First-principles data

## BiMg2O2(PO4) (Cmcm), (111) surface
r2SCAN+rVV10 results
surface energy: 1.15 J/m2

## L11 PtCu (R-3m), (01-12) surface
RPBE results
adsorption energy of H by RPBE: -0.48 eV
adsorption energy of OOH by RPBE: 3.88 eV
adsorption energy of H less that of OOH by RPBE: -4.36 eV

## hexagonal niobium manganese silicide Nb$_{2}$Mn$_{3}$Si (P6$_{3}$/mmc)
r2SCAN results
volume: 13.7 Å³/atom

## Mo5Mn6Si8 (Pnma)
r2SCAN results
bulk modulus: 169 GPa

## Cd5Te4Se (P3m1), interstitial O
r2SCAN results
binding energy of one added O atom: 0.30 eV
volume that one added O atom takes up: 8.3 Å³
change of the cell's net moment with one O atom added: 0.00 μB

## orthorhombic In$_{4}$SeS$_{5}$ (Pmmn)
r2SCAN+rVV10 results
electrons' distance to the next band at their edge: 1.39 eV
holes' least distance to the next band, among the states near their edge: 0.04 eV
hole mass in the lightest direction: 0.41 mₑ
hole mass in the heaviest direction: 5.20 mₑ
distance from the holes' edge to the other spin's: 0.00 eV
holes' distance to the next band at their edge: 0.16 eV

## monoclinic SrB$_{2}$S$_{4}$ (P2$_{1}$/c)
r2SCAN, averaged at 300 K, over all directions results
mean hole mass: 1.66 mₑ

## monoclinic BaSc$_{2}$Si$_{3}$O$_{10}$ (P2$_{1}$/m)
an optimally tuned hybrid with spin-orbit coupling results
calculated band gap: 8.36 eV